{"formula": "gaseous SeMe(NCO)", "case": "name: (isocyanato)(methyl)selenium", "xc": "ωB97M-V//ωB97X-D3(BJ)", "Se 4p contribution to the orbital from which the electron is removed in vertical ionisation [%]": 75, "N 2p contribution to the orbital from which the electron is removed in vertical ionisation [%]": 11, "O 2p contribution to the orbital from which the electron is removed in vertical ionisation [%]": 7, "r_rms (ionized orbital, vertical ionization) [Å]": 1.8}
{"formula": "gaseous SeMe(SMe)", "case": "name: (methanethiolato)(methyl)selenium", "xc": "ωB97M-V//ωB97X-D3(BJ)", "Se 4p contribution to the orbital from which the electron is removed in vertical ionisation [%]": 84, "S 3p contribution to the orbital from which the electron is removed in vertical ionisation [%]": 6, "H 1s contribution to the orbital from which the electron is removed in vertical ionisation [%]": 4, "r_rms (ionized orbital, vertical ionization) [Å]": 1.7}
{"formula": "gaseous SeH(CF3)", "case": "name: hydrido(trifluoromethyl)selenium", "xc": "ωB97M-V//ωB97X-D3(BJ)", "Se 4p contribution to the orbital from which the electron is removed in vertical ionisation [%]": 95, "r_rms (ionized orbital, vertical ionization) [Å]": 1.4}